Computed values

Task: estimate the mBJ result for ordered Mg0.5Cd0.25Zn0.25O in Pm (remark: doubtful).
Answer: m_h* (harmonic average over directions) 1.333 m₀

Q: What does PET-OMAD-S+D3(BJ) (machine-learned potential) give for LiScS2 in R-3m (-3% biaxial strain in the (0001) plane)?
A: The ΔE vs. the undeformed cell is 14.80 meV per atom and the mean in-plane stress σ_∥ (positive = tensile) is -5.039 GPa.

Q: What does DFT-PBE give for rhombohedral BaTiO3 (12 GPa) (remark: doubtful)?
A: The d_min(Ba–first shell) is 2.762 angstrom.

Task: estimate the optB88-vdW result for Ga3PAs2 in P3m1.
Answer: m_h* (harmonic average over directions) 0.139 m₀